Cu₂GeTe₂Se [Imm2] was studied in r2SCAN+rVV10, where its density equals 6.00 g/cm^3, its energy above the lowest-energy combination of other phases equals 30 meV per atom, its cohesive energy per atom equals 3.48 eV atom⁻¹ and its electronic density of states at the Fermi level N(E_F) equals 0.20 per eV per atom.
Zn2SiTe4 [I-42m] was studied in HSEsol, where its net magnetization equals 0.00 μB per atom.
ordered Mg₀.₂Hg₀.₄Cd₀.₄Te [I-4m2] was studied in derived from AMSET without the carriers' screening of phonons (r2SCAN's bands fitted to HSE06's, with spin-orbit coupling), and from the phonons' Boltzmann equation (r2SCAN+rVV10), where its n-type zT_max at 600 K with κ_lat extrapolated from 300 K equals 0.53.
CuCd₂GaTe₄ [I-4] (temperature: 300) was studied in Boltzmann equation in r2SCAN, where its orientationally averaged κ_lat at 300 K from r2SCAN equals 4.82 W/(m K), its κ_lat along the lowest-conductivity axis (T = 300 K, BTE, r²SCAN) equals 4.36 W/(m K), its highest-to-lowest directional ratio of lattice thermal conductivity κ_l at 300 K obtained by solving the BTE with r2SCAN force constants equals 1.16, its mean relative phonon linewidth at 300 K (BTE, r2SCAN) equals 1.65 % and its wave-like tunneling fraction of the lattice thermal conductivity at 300 K from the Boltzmann transport equation with r2SCAN equals 1.90 %.